r²SCAN on HSE06 geometries predicts that a defect pair of a germanium substitutional and a monovacancy in carbon [Fd-3m, no. 227] (charge +1, spin 1/2, about C2h symmetry, nucleus: C with 3 C at 1.51 to 1.53 Å and 1 Ge at 2.02 Å, with the most spin, mean of 2 alike) has a net spin on the atom (in its Voronoi cell) of 0.212 electrons.
HSE06 gives a defect pair of the oxygen vacancy and the yttrium vacancy in cubic yttrium oxide (charge -2, spin 1/2, on the Y site with 6 O at a mean 2.28 Å, about C1 symmetry, nucleus: Y with 5 O at 2.20 to 2.35 Å, with the most spin) a net spin on the atom (in its Voronoi cell) of 0.282 electrons, a net s spin on the atom (in its PAW sphere) of 0.020 electrons, a net p spin on the atom (in its PAW sphere) of 0.041 electrons, a net d spin on the atom (in its PAW sphere) of 0.075 electrons and a net f spin on the atom (in its PAW sphere) of 0.002 electrons.
DD-PBE0 on HSE06 geometries predicts that N on O's site next to Zr on Hf's site in monoclinic HfO2 [P21/c] (charge 0, spin 1/2, on the O site with 3 Hf at a mean 2.08 Å, about C1 symmetry, nucleus: Hf with 6 O at 2.04 to 2.23 Å and 1 N at 2.10 Å, 2.1 Å from the atom with the most spin) (remark: this charge is never the stable one) has a net spin on the atom (in its Voronoi cell) of -0.002 electrons.
DD-PBE0 on HSE06 geometries predicts that Bi on Hf's site in HfSiO4 [I41/amd] (charge 0, spin 1/2, about D2d symmetry, nucleus: Si with 4 O at 1.62 to 1.63 Å, 3.67 Å from the atom with the most spin, mean of 4 alike) has a net spin on the atom (in its Voronoi cell) of 0.003 electrons.